Computed values

PBEsol+SOC run on TiSnS3Se, 2D form (remark: doubtful) finished: work function = 5.9 eV
DFT-PBEsol run on NbSnS4, 2D form finished: work function = 5.7 eV
WC run on Hf2VSe6, 2D form, -1% in-plane biaxial strain finished: work function = 5.5 eV
DFT-PBEsol run on TaSnTe4, 2D form finished: work function = 5.0 eV
DFT-PBEsol run on TaWS2Se2, 2D form, +1.5% in-plane biaxial strain (remark: doubtful) finished: work function = 5.8 eV
DFT-HSE06 run on Hg2Ga2SSe3, 2D form (remark: doubtful: this k-mesh is coarse for a metal) finished: work function = 6.3 eV
DFT-PBEsol run on HfVSe4, 2D form finished: work function = 5.3 eV
revTPSS run on BiInSe2Te, 2D form finished: work function = 5.8 eV
DFT-PBE run on WMoTe4, 2D form finished: work function = 4.4 eV
AM05 run on HfSnZr2Te8, sheet (remark: doubtful) finished: work function = 4.9 eV
DFT-HSE06 run on LaTe3, sheet (remark: doubtful: this k-mesh is coarse for a metal) finished: work function = 5.1 eV
WC run on NbTe2, 2D form finished: work function = 5.1 eV
DFT-PBE run on VSe2, 2D form finished: work function = 5.0 eV
DFT-PBE run on Pt3Se4Te2, 2D form, +1% in-plane biaxial strain (remark: doubtful) finished: work function = 4.7 eV
DFT-PBEsol run on TiReS4, 2D form finished: work function = 5.9 eV
BLYP run on TaS2, sheet, +3.2% biaxial strain in its plane finished: work function = 4.9 eV
DFT-PBEsol run on FeS, sheet finished: work function = 4.9 eV
DFT-PBE run on HfTiSe4, 2D form, +2% uniaxial strain along the shortest lattice vector finished: work function = 5.3 eV
WC run on FeI2, 2D form finished: work function = 4.8 eV
DFT-PBEsol run on TaO2, sheet finished: work function = 5.2 eV
MS2 run on Ti2Sn2S7Se, 2D form, +3.2% uniaxial strain along the shortest lattice vector finished: work function = 6.2 eV
DFT-PBEsol run on HfSnS2Se2, sheet, on the lattice of TiSnS2Se2 finished: work function = 5.8 eV
DFT-HSE06 run on Ga2SSeTe, 2D form (remark: doubtful: this k-mesh is coarse for a metal) finished: work function = 5.2 eV
DFT-PBEsol run on In2Te3, 2D form, same cell size and shape as Sb2Te3 finished: work function = 5.4 eV